Ti3IrPt2Si3 (P3m1) by r2SCAN → formation energy per atom -0.65 eV per atom
Au3PSe4 (Pmn2_1) by AM05 → formation energy per atom 0.14 eV per atom
RbKNb2O6 (Amm2) by MS0 → formation energy per atom -2.69 eV per atom
Zr2Ni4ZnAl intermetallic (P-3m1) by SevenNet-0 (machine-learned potential) → formation energy per atom -0.53 eV per atom
LaAu2Sn (R-3m) by r2SCAN (remark: doubtful: it includes the strain energy of another functional's geometry) → formation energy per atom -0.74 eV per atom
Sn3P4 (P-43m) by PET-OMat-S (machine-learned potential) → formation energy per atom 0.05 eV per atom
WTiSSe2Te (P3m1) by HSE06 (remark: doubtful: it includes the strain energy of another functional's geometry) → formation energy per atom -0.77 eV per atom
BiInSe2Te (R-3m) by PET-OMat-S+D3(BJ) (machine-learned potential) → formation energy per atom -0.35 eV per atom